Computed values

[r2SCAN+U] Mn₇V₅O₁₆ (space group P1̄, No. 2) (remark: the magnetic order is undecided): largest local moment = 4.16 μ_B, magnetic polarization J = 0.26 T, ferromagnetic stabilization energy relative to the lowest competing magnetic order = -12 meV per magnetic atom